β-Si3N4 [P63/m], C on Si's site next to interstitial O, charge -2, atom: N with 1 C at 1.43 Å and 2 Si at 1.77 to 1.79 Å, 1.4 Å from the defect | r2SCAN ΔSCF (remark: such values missed their lab check) | core-level N 1s binding-energy shift (relative to the same site in the perfect crystal): -0.11 eV | core-level N 1s binding-energy shift (relative to the mean over N's sites in the perfect crystal): -0.01 eV | initial-state part of the N 1s shift (relative to the same site in the perfect crystal): -0.03 eV | final-state (screening) part of the N 1s shift (relative to the same site in the perfect crystal): -0.08 eV
α-quartz silica [P3221, no. 154], Si(i), charge +3, spin 1/2, about C1 symmetry, nucleus: O with 2 Si at 1.60 to 1.62 Å, 3.28 Å from the atom with the most spin | PBEsol on HSE06 geometries (remark: this charge is never the stable one) | isotropic ¹⁷O hyperfine coupling a: -6.79 MHz | axial ¹⁷O hyperfine coupling b (A∥ = a + 2b): -2.21 MHz | quadrupole coupling eQVzz/h of ¹⁷O: -4.92 MHz | net spin on the atom (in its Voronoi cell): 0.020 electrons
diamond cubic silicon, Sc(Si), charge state -1 | r2SCAN (remark: such values missed their lab check; one k-point can split like atoms by about 0.3 eV; the frozen core may make Si's shifts 10 to 20% too large) | initial-state Si 2p binding-energy shift from the perfect crystal (mean over 4 atoms 2.6 Å from the defect's centre): -1.21 eV | initial-state Si 2p binding-energy shift from the perfect crystal (mean over 12 atoms 3.9 Å from the defect's centre): -0.27 eV
Hf0.5Zr0.5O2 (polar orthorhombic, No. 29) doped with Sc and Ta on 6.25% and 6.25% of the cation sites respectively, 0 GPa, Hf14Zr14Sc2Ta2O64 quasirandom supercell, single configuration | r2SCAN+rVV10 | effective coordination number of Sc: 6.6 | mean bond length of Sc: 2.153 Å | effective coordination number of Hf: 6.7 | mean bond length of Hf: 2.130 Å | effective coordination number of Zr: 6.8 | mean bond length of Zr: 2.143 Å